First-principles data

We ran r²SCAN molecular dynamics on the recoil ejection of H2O from the surface of α-quartz SiO2(0001) + 7.0 HF nm⁻² (added to the bare, siloxane-closed surface) (kick along the outward normal to the group H2O as a whole, which has no covalent bonds to the surface and whose O lies 0.60 Å below the highest atom, 1.44 nm² cell at 0 K, one trajectory after a recoil of 0.8502 eV) (remark: may be off, as the trajectory didn't conserve energy well) and found that its largest displacement in the slab (as the H2O comes clear) is 0.36 Å.

We ran r²SCAN on HSE06 geometries on the Ti(Hf)–S(O) pair in baddeleyite-type HfO2 (charge -1, spin 1/2, on the O site with 3 Hf at a mean 2.08 Å, about C1 symmetry, nucleus: Ti with 5 O at 1.91 to 2.20 Å and 1 S at 2.31 Å, part of the defect and with the most spin) (remark: not checked against measurements) and found that its quadrupole coupling eQVzz/h of ⁴⁷Ti is 43.6 MHz.